Q: What does r2SCAN+rVV10 give for AlInSrTe4 (P4/nbm) (calculated at 300 K)?
A: The upper cut-off frequency enclosing 50% of the integrated spectral thermal conductivity κ(ω) is 31 cm^-1 and the upper cut-off frequency enclosing 90% of the integrated spectral thermal conductivity κ(ω) is 73 cm^-1.

Q: What does r2SCAN+rVV10 give for chromium antimony triselenide (CrSbSe3) (Pnma) (calculated at 600 K)?
A: The a-axis phonon thermal conductivity κph is 0.72 W/m·K, the κph ∥ b is 2.1 W/m·K and the lattice thermal conductivity along the c axis is 0.51 W/m·K.